First-principles data

With PBEsol, we obtain for tetragonal ordered Ge0.5Si0.5O2 (100) [P-42_1m, No. 113] (film thickness 8.6 Å) an ionization potential of 8.45 eV.
Calculations on trigonal LaYO3 (11-20) [P3m1, No. 156] (film thickness 3.8 Å) with HSE06@PBE yield an ionization potential of 5.54 eV.